With r²SCAN+rVV10 with HSE06 band edges, we obtain for a film of hexagonal VP(10-10) on cubic CaO(100) (remark: this method failed a lab check: a barrier's change between two metals on one substrate) an electron barrier of 4.02 eV and a hole barrier of 1.29 eV. With r²SCAN+rVV10, we obtain for a film of tetragonal Ti5Se4(100) on hexagonal AlN(10-10), fit 2 a shortest distance across of 2.10 Å and an interface dipole of -0.506 eV.